Compound & Space group & Method & Result \\
\hline
AgPdTe & P4/nmm, no. 129 & r2SCAN & average net Bader charge per Ag atom 0.18 e; average net Bader charge per Pd atom -0.14 e; average net Bader charge per Te atom -0.04 e \\
Tl2UTe2O8 & P-1, no. 2 & r2SCAN & average net Bader charge per Tl atom 0.79 e; average net Bader charge per U atom 3.05 e; average net Bader charge per Te atom 2.34 e; average net Bader charge per O atom -1.16 e \\
Gd6OsO12 & R-3, no. 148 & r2SCAN & average net Bader charge per Gd atom 2.15 e; average net Bader charge per Os atom 2.57 e; average net Bader charge per O atom -1.29 e \\
Nd4MgIr & F-43m, no. 216 & r2SCAN & average net Bader charge per Nd atom 0.76 e; average net Bader charge per Mg atom -0.67 e; average net Bader charge per Ir atom -2.34 e \\
CuScSn2Se5 & Cmc2_1, no. 36 & r²SCAN+rVV10 & average net Bader charge per Cu atom 0.42 e; average net Bader charge per Sc atom 1.76 e; average net Bader charge per Sn atom 1.01 e; average net Bader charge per Se atom -0.84 e \\
VNiAs & P-62m, no. 189 & r2SCAN & average net Bader charge per V atom 1.12 e; average net Bader charge per Ni atom -0.16 e; average net Bader charge per As atom -0.96 e \\
CaCoTe2O8 & Cmmm, no. 65 & r²SCAN+U & average net Bader charge per Ca atom 1.61 e; average net Bader charge per Co atom 1.50 e; average net Bader charge per Te atom 3.36 e; average net Bader charge per O atom -1.23 e \\
Rb6ZnFeO5 & Cm, no. 8 & r²SCAN+U & average net Bader charge per Rb atom 0.80 e; average net Bader charge per Zn atom 1.05 e; average net Bader charge per Fe atom 1.12 e; average net Bader charge per O atom -1.39 e \\
TiPdIn & P6_3/mmc, no. 194 & r2SCAN & average net Bader charge per Ti atom 1.17 e; average net Bader charge per Pd atom -1.16 e; average net Bader charge per In atom -0.01 e \\
LaMgPd2Ge2 & P-3m1 & r2SCAN & average net Bader charge per La atom 1.57 e; average net Bader charge per Mg atom 1.61 e; average net Bader charge per Pd atom -1.03 e; average net Bader charge per Ge atom -0.56 e \\
KHgScBr6 & P-31c, no. 163 & r²SCAN+rVV10 & average net Bader charge per K atom 0.86 e; average net Bader charge per Hg atom 0.80 e; average net Bader charge per Sc atom 1.94 e; average net Bader charge per Br atom -0.60 e \\
Ni12AgSb3 & P4/mmm & r2SCAN & average net Bader charge per Ni atom -0.07 e; average net Bader charge per Ag atom -0.17 e; average net Bader charge per Sb atom 0.33 e \\